DFT results

Compound	Space group	Case	Functional	Result
YNiP	P63/mmc	neutral P vacancy, 36-atom cell, from the pure elements	DFT (r2SCAN)	E_f 4.6 eV
Pd₂AuSn₄(110) slab	C2/m	11.2 Å slab	DFT (PBEsol)	density of states within about 0.2 eV of the Fermi energy 0.399 states/eV per atom
Ta₃S₅	P1	Cl_{S} defect (site 10 of 10), x_Cl = 10%	r²SCAN+D3(BJ)-ATM	total spin moment ms of the cell 1 Bohr magnetons; maximum site-projected spin moment 0.547 Bohr magnetons
TiVC	I-4m2	-	MACE-MPA-0 (machine-learned potential)	single-crystal elastic constant C44 64.02 GPa; νH 0.325; polycrystalline longitudinal sound velocity 7.112 km/s; S-wave velocity of the polycrystalline material 3.626 km/s; ΘD (elastic) 526.9 K
Nb₅Pd₂	I4/mmm	Pd_{Nb} (q = 0) defect (next to 9 Nb and 5 Pd), calculated in a cell of 35 atoms	DFT (r2SCAN)	density of states within about 0.4 eV of the Fermi energy 0.898 states/eV per atom
TaPt₆Ga	P4/mmm	V_{Pt} (q = 0) defect (next to 4 Ga and 8 Pt), calculated in a cell of 32 atoms	r²SCAN+SOC	density of states within about 0.4 eV of the Fermi energy 0.311 states/eV per atom
Hg₈Se₃STe₄	C2	-	MACE-MPA-0 (machine-learned potential)	S-wave velocity of the polycrystalline material 1.358 km/s; ΘD (elastic) 140.7 K
CoAlCl₆	-	ultrathin sheet	DFT (PBEsol)	IP 6.8 eV